First-principles data

PBEsol run on trigonal Ga₃BN₃P (P3m1) finished: computed band gap = 0.4 eV